Task: estimate the Stillinger-Weber (force field) result for ordered Cd0.2Hg0.2Zn0.6Te (Cm) (Cm site ordering, fraction of unlike pairs = 67%).
Answer: E_rel (reference: Cm ordering, 33% unlike pairs) -0.035 meV atom⁻¹

Q: What does r2SCAN+D3(BJ) give for ordered Ga0.75Al0.25N (Cm) (Cm site ordering, fraction of unlike pairs = 29%) (remark: doubtful: it includes the strain energy of another functional's geometry)?
A: The E_rel (reference: Cm ordering, 33% unlike pairs) is -0.717 meV atom⁻¹.